First-principles data

* La3Au2Sn4 (C2/m): r²SCAN mass per unit volume 8.412 g/cc, mean nearest-neighbor separation 2.863 angstrom, length of lattice vector a 12.11 angstrom, lattice parameter b 4.702 angstrom, cell length c 9.148 angstrom, ∠(a, c) of the conventional cell 102.9 °
* RhCu7 (P-6m2, No. 187): r²SCAN mass per unit volume 8.719 g/cc, mean nearest-neighbor separation 2.362 angstrom, length of lattice vector a 4.067 angstrom, cell length c 7.284 angstrom, ⟨d⟩ from the Rh site to its 11 NNs 2.537 angstrom
* MnNbSe3 (P21/m, No. 11): rVV10 mass per unit volume 5.977 g/cc, mean nearest-neighbor separation 2.535 angstrom, length of lattice vector a 7.011 angstrom, lattice parameter b 3.463 angstrom, cell length c 9.388 angstrom, ∠(a, c) of the conventional cell 110.3 °
* CdSnMg2Te4 (I-4, No. 82): GGA-PBEsol mass per unit volume 4.521 g/cc, mean nearest-neighbor separation 2.829 angstrom, length of lattice vector a 6.617 angstrom, cell length c 13.26 angstrom, ⟨d⟩ from the Mg site to its 4 NNs 2.795 angstrom
* Ag2Ge4O9 (Pca21, No. 29): HSE mass per unit volume 5.716 g/cc, mean nearest-neighbor separation 1.835 angstrom, length of lattice vector a 16.28 angstrom, lattice parameter b 4.795 angstrom, cell length c 9.678 angstrom, avg. 1NN shell distance (Ag site) 2.394 angstrom
* Nb2Cr3 (I4/mmm, No. 139): r²SCAN mass per unit volume 8.115 g/cc, mean nearest-neighbor separation 2.581 angstrom, length of lattice vector a 3.022 angstrom, cell length c 15.32 angstrom, ⟨d⟩ from the Nb site to its 14 NNs 2.816 angstrom
* Ag3BiGa2Se6 (I-4, No. 82): HSE mass per unit volume 5.787 g/cc, mean nearest-neighbor separation 2.522 angstrom, length of lattice vector a 6.101 angstrom, cell length c 35.34 angstrom, ⟨d⟩ from the Bi site to its 4 NNs 2.817 angstrom
* CO2-I, +3% strain applied along the [110] axis: HSE06+D3 mass per unit volume 1.580 g/cc, mean nearest-neighbor separation 1.162 angstrom, shortest bond length from O to its first coordination sphere 1.162 angstrom, longest center-to-vertex distance in the O coordination polyhedron 1.163 angstrom [observed: unstrained CO2 (solid, Pa-3): density 1.56 g/cm³ (solid)]
* PtC (R-3m, No. 166): r2SCAN+rVV10 mass per unit volume 14.28 g/cc, mean nearest-neighbor separation 2.058 angstrom, length of lattice vector a 3.420 angstrom, cell length c 14.27 angstrom, ⟨d⟩ from the C site to its 7 NNs 2.270 angstrom
* TiNb3P4 (Pmm2, No. 25): r²SCAN mass per unit volume 6.115 g/cc, mean nearest-neighbor separation 2.504 angstrom, length of lattice vector a 3.202 angstrom, lattice parameter b 4.293 angstrom, cell length c 8.897 angstrom, ⟨d⟩ from the P site to its 2 NNs 2.504 angstrom
* ZrB2C (R-3m, No. 166): GGA-PBEsol mass per unit volume 5.261 g/cc, mean nearest-neighbor separation 1.710 angstrom, length of lattice vector a 6.425 angstrom, cell length c 9.921 angstrom, avg. 1NN shell distance (Zr site) 2.578 angstrom
* Ag4AlSnSb2 (P-4m2, No. 115): GGA-PBEsol mass per unit volume 8.379 g/cc, mean nearest-neighbor separation 2.950 angstrom, length of lattice vector a 4.223 angstrom, cell length c 9.121 angstrom, ⟨d⟩ from the Al site to its 12 NNs 3.028 angstrom
* SnSeTe (P1, No. 1): rev-vdW-DF2 mass per unit volume 6.386 g/cc, mean nearest-neighbor separation 2.868 angstrom, length of lattice vector a 6.998 angstrom, lattice parameter b 7.207 angstrom, cell length c 8.192 angstrom, ⟨d⟩ from the Sn site to its 8 NNs 3.208 angstrom
* MoIr3 (I4/mmm, No. 139): r²SCAN mass per unit volume 19.22 g/cc, mean nearest-neighbor separation 2.736 angstrom, length of lattice vector a 3.881 angstrom, cell length c 7.716 angstrom, ⟨d⟩ from the Ir site to its 12 NNs 2.739 angstrom
* Nb6MnMg (Pm-3, No. 200): r²SCAN mass per unit volume 7.704 g/cc, mean nearest-neighbor separation 2.581 angstrom, length of lattice vector a 5.158 angstrom, ⟨d⟩ from the Mg site to its 12 NNs 2.906 angstrom
* MgGeTeO6 (P312, No. 149): HSE mass per unit volume 5.487 g/cc, mean nearest-neighbor separation 1.925 angstrom, length of lattice vector a 4.956 angstrom, cell length c 4.560 angstrom, ⟨d⟩ from the Mg site to its 6 NNs 2.164 angstrom